DFT results

Crystal, Space group, System, Functional, Result
Cd₃S₂Se, Cm, "point defect As_Se (site 1 of 2), 1 in 6", GGA-PBEsol, substitutional energy 2.10 eV
CdZnSSe, P3m1, "(11-20) surface, 6.1 Å film", GGA-PBEsol, ionization potential 5.97 eV